First-principles data

* tetragonal BiPb3Pt (space group P4_2/mnm, #136): r²SCAN+rVV10 ħω_p 3.94 eV, Fermi-surface rms average of v_F 6.35 ×10⁵ m/s, ρ_0 × λ 21.8 ×10⁻¹⁶ Ω m², lowest Drude plasma frequency 3.44 eV, maximum plasma frequency 4.79 eV, ρλ along the most favorable axis 14.8 ×10⁻¹⁶ Ω m²
* tetragonal Mn2NbTa3 (space group P4/mmm, #123): r²SCAN ħω_p 5.08 eV, Fermi-surface rms average of v_F 5.81 ×10⁵ m/s, ρ_0 × λ 11.5 ×10⁻¹⁶ Ω m², lowest Drude plasma frequency 3.52 eV, maximum plasma frequency 5.71 eV, ρλ along the most favorable axis 9.13 ×10⁻¹⁶ Ω m²